Calculated properties

adsorbed SO$_2$ on alpha-quartz SiO$_2$(0001), 9.7 geminal SiOH/nm², molecular adsorption, coverage 0.70 nm⁻² | ωB97M-V//r2SCAN+rVV10 (remark: the same calculation in r2SCAN+rVV10 missed its lab check) | adsorption energy E$_{ads}$ (negative = exothermic): -0.30 eV
HfCl$_4$ adsorbed on fluorinated α-Al$_2$O$_3$(1$\bar{1}$02) with 8.2 terminal F and 8.2 bridging F per nm², molecular adsorption, coverage 0.82 nm⁻² | r2SCAN+rVV10 (remark: not checked against measurements; partly dissociated, with a bond stretched by over 18%; the surface is metastable, as it has a lower form; at best metastable, as a reacted form is lower in r2SCAN+rVV10; a bond of the surface opens) | adsorption energy E$_{ads}$ (negative = exothermic): -1.85 eV
SiH4 adsorbed on Si(100)-(2×1), with one Br on each dimer atom, coverage 0.85 per nm², intact | RPA@PBEsol//r2SCAN+rVV10 (remark: not checked against measurements) | adsorption energy E$_{ads}$ (negative = exothermic): -0.12 eV
SiMe3(NMe2) adsorbed on amorphous HfO2 with 6.7 OH per nm², coverage 0.84 per nm², intact | HSE06-D3//r2SCAN+rVV10 (remark: not checked against measurements; one small patch, and a learned potential made the glass) | adsorption energy E$_{ads}$ (negative = exothermic): -1.29 eV